| formula | system | method | remark | result |
|---|---|---|---|---|
| silylated a-SiO2 (OSiMe3: 2.1 nm⁻², OH: 2.1 nm⁻²) | etch step (*O)3Si(OH) + HF(g) → (*O)3SiF + H2O(g) (HF replacing OH), at the Si atom initially coordinated to four O atoms at 1.60, 1.61, 1.62 and 1.65 Å, breaking the 1.62 Å bond, 1.45 nm² supercell | r2SCAN+rVV10 | not checked against measurements; one patch of a glass that a learned potential made; one site of one small amorphous model | energy of adsorption before reaction (negative = favourable) -0.57 eV; ΣE(isolated products) − ΣE(isolated reactants) -0.15 eV; reaction energy before product desorption (relative to isolated reactants) -0.76 eV; energy required to desorb the volatile reaction product 0.61 eV |
| otherwise hydrogen-covered silicon (001)-(2×1) surface with SB steps in the rebonded configuration | reaction Ga(CH3)3(g) → Ga(CH3)2* + CH3* (dissociative adsorption) at the two atoms of the upper terrace's last dimer (bare Si and bare Si), cell cross-section 4.73 nm² parallel to the surface | rev-vdW-DF2//r2SCAN+rVV10 | not checked against measurements; a bare dimer is flat rather than buckled in some state | ΔE_ads before reaction (negative if bound) -0.68 eV; reaction energy ΔE, separated reactants → product -2.59 eV |
| Si0.5Ge0.5(100)-(2×1), with one F on each dimer atom | etch step (*Si)SiF3 + HF(g) → *SiH + SiF4(g) (HF breaking the last Si-Si back bond; once the site has reacted with 2 F2), at a site where one Si atom starts bonded to F at 1.56, F at 1.59, F at 1.60, Si at 2.34 Å, 1.22 nm² cell | ωB97M-V//r2SCAN+rVV10 | not checked against measurements; one random arrangement of the alloy | adsorption energy of the reactant in the initial state, negative when bound -0.53 eV; energy change of reaction, separated reactants to products after desorption -1.32 eV |